Simulation summary

Crystal, Space group, Case, Functional, Remark, Result
NbAl2Mn3, P4/mmm, -, rev-vdW-DF2+SOC, -, D(E) averaged from about 0.2 eV below to about 0.2 eV above EF 0.935 states/eV per atom; max. abs. orbital moment on a single atom 0.042 Bohr magnetons
orthorhombic intermetallic Ta6NiPt3, "Amm2, orthorhombic", +1.5% biaxial strain in the (100) plane, optB86b-vdW, -, D(E) averaged from about 0.2 eV below to about 0.2 eV above EF 0.786 states/eV per atom; E_strain 8.477 meV per atom; avg. in-plane stress (+ = tension) 5.323 GPa
Sr2IrNi, R3m, -, LDA, -, D(E) averaged from about 0.2 eV below to about 0.2 eV above EF 1.313 states/eV per atom; mean carrier speed at the Fermi energy 2.066 10⁵ m/s
orthorhombic Al4NAs3, "Amm2, orthorhombic", +1% biaxial strain in the (010) plane, vdW-DF-cx, "doubtful: the average over energy may be far from the value at the Fermi level itself, and can even change the other way", D(E) averaged from about 0.2 eV below to about 0.2 eV above EF 0.116 states/eV per atom